LAK on r²SCAN geometries gives a Zn atom (neighbours O at 1.89, 1.90, 2.07 and 2.12 Å; nearest metal Zn at 2.89 Å; 2.42 Å from the defect) at interstitial H (charge +1; as a hydroxyl; nearest metals Zn at 2.4 Å, Zn at 2.5 Å, In at 2.7 Å, In at 2.7 Å and Zn at 3.0 Å) in amorphous In-Zn oxide (In:Zn = 1:2) (remark: such values missed their lab check; a learned potential made the glass) a ⁶⁷Zn C_Q of -30.5 MHz and an asymmetry parameter of the nuclear quadrupole interaction of 0.39.
LAK on r²SCAN geometries gives a Zn atom (bonded to 4 O; 2.22 Å from the defect) at an O vacancy (charge +2; the missing O was bonded to 2 In and 2 Zn; nearest metals Zn at 2.1 Å, Zn at 2.2 Å, In at 2.3 Å, In at 2.8 Å and In at 3.3 Å) in a-InZnO (In:Zn = 1:1) (remark: such values missed their lab check; a learned potential made the glass; the sign means little, as η is near 1) a ⁶⁷Zn C_Q of 28.8 MHz.
LAK on r²SCAN geometries predicts that a Zn atom (bonded to 4 O; 3.55 Å from the defect) at an O vacancy (charge +2; the missing O was bonded to 3 Ga; nearest metals Ga at 1.8 Å, Ga at 1.8 Å, Ga at 2.3 Å, Zn at 3.3 Å and Zn at 3.4 Å) in a-GaZnO (Ga:Zn = 1:1) (remark: such values missed their lab check; a learned potential made the glass; includes a lasting rearrangement of the glass) has a ⁶⁷Zn C_Q of 21.7 MHz.
HSE06 on r²SCAN geometries predicts that a Zn atom (neighbours O at 1.89, 1.92, 2.01 and 2.04 Å; nearest metal Zn at 3.01 Å; 2.33 Å from the defect) at interstitial H (charge +1; as a hydroxyl; nearest metals Zn at 2.3 Å, Zn at 2.4 Å, Ga at 2.5 Å, Zn at 2.5 Å and Zn at 2.5 Å) in amorphous Ga-Zn oxide (Ga:Zn = 1:2) (remark: such values missed their lab check; a learned potential made the glass) has a ⁶⁷Zn C_Q of -21.2 MHz and an asymmetry parameter of the nuclear quadrupole interaction of 0.53.
LAK on r²SCAN geometries predicts that a Zn atom (neighbours O at 1.97 and 2.02 Å; H at 1.67 Å; nearest metal Ga at 2.70 Å; 1.67 Å from the defect) at an O vacancy with one H 2.5 Å away (charge -1; as H on metal; the missing O was bonded to 1 Ga and 3 Zn; the metals nearest to the vacant site are Ga at 1.6 Å, Zn at 1.6 Å, Zn at 1.7 Å, Zn at 2.5 Å and Ga at 3.2 Å) in a-GaZnO (Ga:Zn = 1:5) (remark: such values missed their lab check; a learned potential made the glass; metals trap two of the electrons, and in HSE06 such forms are almost never as stable as charge +1) has a ⁶⁷Zn C_Q of 12.9 MHz and an asymmetry parameter of the nuclear quadrupole interaction of 0.69.
r2SCAN gives a Zn atom (bonded to 4 O; 3.96 Å from the defect) at interstitial H (charge -1; as a hydroxyl; nearest metals In at 2.5 Å, Zn at 2.5 Å, Zn at 2.6 Å, Zn at 2.6 Å and Zn at 2.7 Å) in a-InZnO (In:Zn = 1:3) (remark: such values missed their lab check; a learned potential made the glass; it may ionize in a larger cell; metals trap two of the electrons, and in HSE06 such forms are almost never as stable as charge +1; includes a lasting rearrangement of the glass) a ⁶⁷Zn C_Q of 30.9 MHz and an asymmetry parameter of the nuclear quadrupole interaction of 0.62.
r2SCAN predicts that a Zn atom (bonded to 4 O; 3.64 Å from the defect) at an O vacancy (charge 0; the missing O was bonded to 1 In and 3 Zn; nearest metals Zn at 1.5 Å, Zn at 2.0 Å, Zn at 2.4 Å, In at 2.5 Å and Zn at 3.1 Å) in a-InZnO (In:Zn = 1:5) (remark: such values missed their lab check; a learned potential made the glass) has a ⁶⁷Zn C_Q of 19.8 MHz and an asymmetry parameter of the nuclear quadrupole interaction of 0.58.
LAK on r²SCAN geometries predicts that a Zn atom (bonded to 3 O and 1 H; to 4 O without the defect; 1.65 Å from the defect) at an O vacancy holding one H (charge -1; as H on metal; the missing O was bonded to 1 In and 2 Zn; nearest metals Zn at 1.9 Å, Zn at 2.0 Å, In at 2.4 Å, In at 2.7 Å and Zn at 2.8 Å) in amorphous phase of In-Ga-Zn-O with 5:1:6 cation stoichiometry (remark: such values missed their lab check; a learned potential made the glass; metals trap two of the electrons, and in HSE06 such forms are almost never as stable as charge +1) has a ⁶⁷Zn C_Q of -11.1 MHz.
HSE06 on r²SCAN geometries gives a Zn atom (bonded to 4 O; 3.52 Å from the defect) at an O vacancy (charge +2; the missing O was bonded to 2 Ga and 2 Zn; nearest metals Ga at 2.1 Å, Zn at 2.2 Å, Ga at 2.4 Å, Ga at 3.5 Å and Zn at 3.5 Å) in amorphous Ga-Zn oxide (Ga:Zn = 2:1) (remark: such values missed their lab check; a learned potential made the glass; includes a lasting rearrangement of the glass) a ⁶⁷Zn C_Q of 25.5 MHz.